Computed values

[LAK] Pb5S2Se3 (C2/m): volume = 30 Å³ per atom
[PBE+D3(BJ)] BiSb3SeTe5 (Cm), +0.8% biaxial strain in the (010) plane: lattice constant a = 20.10 Å, lattice constant b = 4.238 Å, lattice constant c = 7.443 Å, density = 6.816 g/cm³, mean distance to the nearest neighbour = 2.979 Å, shortest distance from Sb to its first shell of neighbours = 2.830 Å
[PET-OMat-S (machine-learned potential)] Al3InN6Sc2 (Cm), -1.5% biaxial strain in the (001) plane: energy relative to the unstrained cell = 5.825 meV/atom, mean in-plane stress, positive in tension = -6.109 GPa
[DFT-r2SCAN] Al2GaIn2P5 (R3m), +3.6% uniaxial strain along [1-100], other dimensions held: energy relative to the unstrained cell = 12.59 meV/atom, uniaxial stress, positive in tension = 4.856 GPa
[LAK] N2VW (Pmm2): volume = 10 Å³ per atom
[DFT-PBE] O8Si3Sn (C2/m), +3% shear strain between [100] and [010]: mean distance to the nearest neighbour = 1.810 Å, shortest distance from Si to its first shell of neighbours = 1.757 Å, longest distance from Si to its first shell of neighbours = 1.907 Å
[DFT (LDA)] α-SnO (P4/nmm), +0.8% biaxial strain in the (100) plane: lowest optical phonon at the zone centre (negative if imaginary) = 112.9 cm⁻¹
[r2SCAN+rVV10] BaSrHf2O6 (P4/mmm), +3% biaxial strain in the (001) plane, other dimensions held: energy relative to the unstrained cell = 31.79 meV/atom, mean in-plane stress, positive in tension = 11.49 GPa
[CHGNet 0.3.0 (machine-learned potential)] BaCrSb2 (I4/mmm), at 6 GPa: volume = 27 Å³ per atom
[DFT-r2SCAN] BBa3O3P (P6_3/mmc), +1% biaxial strain in the (0001) plane: static dielectric constant = 15
[DFT (LDA)] As2O7Sn (P2_1/c): calculated smallest direct gap = 2.162 eV
[DFT-PBEsol] AlN5Sc3Y (Cm): mean distance from the Al site to its 6 nearest neighbours = 2.177 Å